Simulation summary

Hf₄IrSi₈Zr₃ (Pm, #6) was studied in optB88-vdW (remark: doubtful: it includes the strain energy of another functional's geometry), where its ΔHf equals -0.68 eV/atom.
A 2D form of AsClTa (R3m, #160) (1 layer) was studied in r2SCAN (remark: doubtful: it includes the strain energy of another functional's geometry), where its ΔHf equals -0.55 eV/atom.
Within rev-vdW-DF2, a 2D form of MoSeTe₃W (P2₁/m, #11) (1 layer) is found to have a ΔHf of -0.18 eV/atom.
Within MACE-MPA-0+D3(BJ) (machine-learned potential), PtSiTi (Pnma, #62) is found to have a ΔHf of -1.08 eV/atom.
Within PBEsol, SiGe5N8 (Pm) (remark: doubtful) is found to have a ΔHf of -0.32 eV/atom.
CdHg3Te4 (P-43m) was studied in PBEsol, where its ΔHf equals -0.20 eV/atom.
Within PBE+D3(BJ), CdH₈Mg₃ (Cmmm, #65) (remark: doubtful: it includes the strain energy of another functional's geometry) is found to have a ΔHf of 0.03 eV/atom.
A sheet of InTe (R3m) (1 layer) was studied in PBEsol+D3(BJ), where its ΔHf equals -0.09 eV/atom.